Simulation summary

compound, symmetry, case, theory, remark, result, measured
TiGeSiO6, P2, "-3% uniaxial strain along [010], other dimensions held", PET-OMAD-S (machine-learned potential), -, E(ε) − E(0) 6.138 meV/atom; axial stress under uniaxial loading (tensile positive) -3.954 GPa, -
In4TeSe2S, "R3m, no. 160", -, LDA, without LO-TO splitting, maximum zone-center phonon frequency (no LO-TO splitting) 255 cm^-1, -
Al3GaO6, R3, -, MACE-MPA-0+D3(BJ) (machine-learned potential), -, formation energy -2.96 eV atom⁻¹, -
MnFe3PdNi3, "P4mm, no. 99", +1% uniaxial strain parallel to [110], optB88-vdW, -, magnetization M 1.77 μB/atom, -
AlB2N3, C2/m, at 0.5 GPa, r2SCAN+rVV10, -, mean atomic volume 10.1 Å³ per atom, -
TiSiC2, "P3m1, no. 156", -, LDA, -, hole conductivity effective mass (directional harmonic mean) 0.379 m_0, -
Pb2SnSe3, "I4/mmm, no. 139", at 1 GPa, PBEsol, -, cell length a 4.248 angstrom; c-axis length 18.03 angstrom; D_calc 7.859 g/cm³; mean nearest-neighbour distance 2.976 angstrom, -
Ta5Mo3, R32, -, PBEsol+SOC, -, density of states within about 0.2 eV of the Fermi energy 1.082 states/eV per atom, -
HfZrO4, "Pc, no. 7", "(010) biaxial strain, ε = -0.5%", PBEsol, -, frequency of the lowest Γ-point optical mode (negative values denote imaginary frequencies) 123.3 cm^-1; average electronic part of the relative permittivity 5.144; directionally averaged long-wavelength refractive index 2.268, -
ReRhPdSn, "F-43m, no. 216", at 15 GPa, WC, -, mean atomic volume 15.0 Å³ per atom, -
MgVPBr, "P4/mmm, no. 123", -, PET-OMat-S (machine-learned potential), -, mean atomic volume 19.2 Å³ per atom, -
CuIn2Se3Br, P1, +1% uniaxial strain along [100], PBE, -, longest Br–neighbour distance in the first coordination sphere 2.754 angstrom; mean ε_trans -0.306 %, -
CoFeNi2, "P4mm, no. 99", +1% uniaxial strain parallel to [001], MACE-MPA-0 (machine-learned potential), -, E(ε) − E(0) 0.587 meV/atom; axial stress under uniaxial loading (tensile positive) 1.698 GPa, -
CoNi2Si, "Fm-3m, no. 225", -, SevenNet-l3i5 (machine-learned potential), -, formation energy -0.29 eV atom⁻¹, -
LaScO3, P3m1, at 4.5 GPa, r2SCAN, -, cell length a 3.672 angstrom; c-axis length 5.746 angstrom; D_calc 5.738 g/cm³; mean nearest-neighbour distance 2.184 angstrom; shortest La nearest-neighbour distance 2.324 angstrom; longest La–neighbour distance in the first coordination sphere 2.700 angstrom, "LaScO3 (perovskite, Pnma) at ambient pressure: density 5.786 g/cm³ (from unit-cell volume)"
GeSnS3Se, P3m1, -, PET-OMat-S+D3(BJ) (machine-learned potential), -, elastic stiffness coefficient c44 10.99 GPa; ν (Hill average) 0.276, -
MoTe2, -, "sheet, +1.2% biaxial strain in its plane", WC+SOC, -, calculated energy gap 0.87 eV, -
K2MgH4, "I4/mmm, no. 139", "(001) biaxial strain, ε = +3.6%", PBE0@PBE, -, calculated energy gap 5.15 eV, -
orthorhombic MnCoSi, -, -, PBE, -, magnetization M 1.15 μB/atom, -
HfZr2GeO8, "Cm, no. 8", using the HfTi2GeO8 cell parameters, rSCAN, -, calculated energy gap 4.61 eV, -
MnNiF4, "Cmmm, no. 65", -0.8% uniaxial strain parallel to [100], PBEsol, -, maximum local spin moment 4.330 μB; E(ε) − E(0) 0.498 meV/atom; axial stress under uniaxial loading (tensile positive) -1.249 GPa, -
Ba2CdGeO5, "Pmm2, no. 25", -, r2SCAN, -, formation energy -2.06 eV atom⁻¹, -
zinc-blende InP, F-43m, -, AM05, -, calculated energy gap 0.58 eV, band gap 1.35 eV (cubic (-43m))
CsRbSnI6, "F-43m, no. 216", -, HSE06, -, calculated minimum direct energy gap 0.965 eV, -
Cr3Ge2, "P-6m2, no. 187", -, PBEsol, -, "D_calc 7.422 g/cm³; mean nearest-neighbour distance 2.329 angstrom; cell length a 4.039 angstrom; c-axis length 4.771 angstrom; ⟨d_NN⟩ (Cr site, 11-fold coordination) 2.558 angstrom", -
MgCu2Zn3O6, R3, -, PBE, -, density of states within about 0.4 eV of the Fermi energy 0.447 states/eV per atom; degree of spin polarisation around E_F -61.82 %; maximum local spin moment 0.594 μB, -
Sr3HfMoO7, "I4mm, no. 107", -, PBE, -, "D_calc 6.258 g/cm³; mean nearest-neighbour distance 2.173 angstrom; cell length a 4.052 angstrom; c-axis length 20.99 angstrom; ⟨d_NN⟩ (Hf site, 6-fold coordination) 2.050 angstrom", -
CdSnAs2, "R3m, no. 160", -, PBE+D3(BJ), -, formation energy -0.02 eV atom⁻¹, CdSnAs2 (I-42d): formation enthalpy -60.7 kJ/mol
SnCO4, I-4, "+2.4% biaxial strain in the (001) plane, other dimensions held", PBE, -, mean nearest-neighbour distance 1.506 angstrom; shortest Sn nearest-neighbour distance 2.005 angstrom; longest Sn–neighbour distance in the first coordination sphere 2.005 angstrom, -
Al2PAs, "R3m, no. 160", "(0001) biaxial strain, ε = +2.4%", PBEsol, -, mean atomic volume 22.4 Å³ per atom, -
AgAl3, "Pm-3m, no. 221", -, PBEsol, -, bulk modulus 92 GPa, -
BaSrHf2O6, P4/mmm, -, PBE, -, calculated minimum direct energy gap 4.038 eV, -